With a learned potential, on slabs that it relaxed and DFT didn't, we obtain for Cs12Br13 [C2/m, No. 12] a Wulff-averaged surface energy from slabs optimized by a machine learning interatomic potential without DFT relaxation of 0.14 J m⁻², a relative area of the predominant {hkl} family on the equilibrium crystal shape (ECS), from MLIP-optimized slabs without DFT reoptimization of 54 %, a Wulff shape flatness (MLIP-relaxed slabs, no DFT relaxation) of 2.5, a Wulff shape elongation (MLIP-relaxed slabs, no DFT relaxation) of 1.05 and a Wulff shape sphericity (MLIP-relaxed slabs, no DFT relaxation) of 0.79. With HSE06+D3, we obtain for Sn5Sb5O17F3 [P1] a computed direct gap E_g^dir of 2.18 eV, a computed fundamental gap including spin–orbit effects of 2.15 eV, a mass density of 6.51 g/cm^3 and an energy relative to competing phases of 74 meV atom⁻¹. With r²SCAN, we obtain for a calcium zirconate(01-12) slab [R3c, No. 161] an E_surf of 1.42 J m⁻². Calculations on the (10-10) surface of Mo2PtN [P63/mmc] with r²SCAN yield a work function of 4.65 eV.